Calculated properties

Crystal, System, Functional, Distance between Se and its 4 nearest Si neighbours [angstrom], Se–Si bond-stretching force constant (4 nearest Si neighbours) [eV/Å²]
β-SiC, "Se at the C position, defect charge of +2", DFT (PBEsol), 2.24, 11.1